Computed values

Cu4Ni2Sn3Sb3 (space group R32), +3% biaxial strain in the (11-20) plane by MGGAC → density of states within about 0.4 eV of the Fermi energy 0.393 states/eV per atom
cubic Zr3Sn (space group Pm-3m) by OFR2 → density of states within about 0.4 eV of the Fermi energy 1.193 states/eV per atom
tetragonal SrPdCuGe2 (space group I-4m2), external pressure of 8 GPa by LDA → density of states within about 0.2 eV of the Fermi energy 0.455 states/eV per atom
tetragonal Ti2FeIr2PdAl2 (space group P-4m2), (001) in-plane biaxial strain of -2% by r²SCAN (remark: without LO-TO splitting) → highest-frequency Γ mode without LO–TO splitting 350 cm⁻¹